DFT results

[r²SCAN+rVV10] initially clean monoclinic ZrO2(-111) with 5.3 O atoms per nm² replaced by S, 1.33 nm^2 surface supercell (remark: from a provisional projection): average S–Zr ICOHP of added S bonded to 3 Zr = -3.52 eV, avg. S-Zr bond order from ICOBI, added S on 3 Zr = 0.65